DFT results

Compound	Symmetry	Functional	Remark	Harmonic mean of the directional hole effective masses [m_e]
Rb2MgCdF6	Fm-3m	mBEEF	doubtful	2.813
RbNa2AgO2	Pnnm	DFT (PBEsol)	doubtful	6.529
LiCa2NTe	P4/mmm	LAK	-	0.444
LaGaIn2O6	R-3	DFT-LDA	doubtful	1.672
Mg4Bi2AsPO12	Amm2	PBEsol+D3(BJ)	doubtful	2.157
NaCaYF6	P3	r2SCAN meta-GGA	doubtful	4.409
MgBiSbF8	Cm	HSE06+D3(BJ)	doubtful	2.094
Hg3Zn4S7	I-4m2	DFT-LDA	-	0.194